Crystal; Case; Method; Remark; Result
a-InGaZnO4 model prepared by cooling at 3 K/ps; "Zn atom (neighbours O at 1.86, 1.91 and 2.00 Å; nearest metal Ga at 2.82 Å; 1.96 Å from the defect) at an O vacancy (charge +1; the missing O was bonded to 2 In, 1 Ga and 1 Zn; nearest metals Ga at 1.5 Å, Zn at 2.0 Å, In at 2.1 Å, In at 2.6 Å and Zn at 3.3 Å)"; LAK on r2SCAN geometries; "not checked against measurements; a learned potential made the glass; the isotropic part lacks core polarization; this form is never the stable one in HSE06"; "⁶⁷Zn Fermi contact coupling constant 90.0 MHz; zinc-67 principal hyperfine parameter A of smallest magnitude 79.0 MHz; intermediate-magnitude principal component of the zinc-67 hyperfine interaction 83.0 MHz; largest-magnitude ⁶⁷Zn A-tensor principal component 108 MHz"
Ti(OiPr)4 adsorbed on amorphous HfO2 with 6.7 OH per nm²; coverage 0.42 per nm², intact; HSE06-D3//r2SCAN+rVV10; "not checked against measurements; one small patch, and a learned potential made the glass"; adsorption energy, defined as E(adsorbate/surface) − E(surface) − E(free adsorbate) -2.60 eV